| formula | space group | system | functional | remark | surface energy [J/m2] |
|---|---|---|---|---|---|
| hexagonal manganese bismuth(11-20) | P6_3/mmc | 4.2 Å thick film | LDA | doubtful: it includes the strain energy of another functional's geometry | 0.8 |
| rhombohedral Ga2CaAs2(11-20) | R-3m | 6.1 Å thick film | rev-vdW-DF2 | doubtful: it includes the strain energy of another functional's geometry | 0.9 |